r2SCAN ΔSCF on r2SCAN+rVV10 geometries gives a C atom (in a molecule with no bond to the surface; bonded to 3 H and C; one of 4 alike) of intact adsorbed Si(OEt)4 on (101) surface of α-cristobalite SiO2 with a single-silanol density of 4.9 nm⁻² (coverage 0.61 per nm²) (remark: its lab check passed, but had no case like this) a core-level C 1s binding energy (from the vacuum level of the adsorbate-free surface, calibrated to one measured line) of 290.65 eV.
PBEsol ΔSCF on r2SCAN+rVV10 geometries predicts that a C atom (bonded to F and 2 C, and to Ru of the surface; one of 2 alike) of intact adsorbed hexafluorobutadiene on O-precovered Ru(0001) (0.25 ML, hcp sites, 2×2) (coverage 0.99 per nm²) (remark: its lab check passed, but had no case like this; at best metastable, as a reacted form is lower; a bond of the surface opens) has a core-level C 1s binding energy (from the Fermi level, calibrated to one measured line) of 286.14 eV.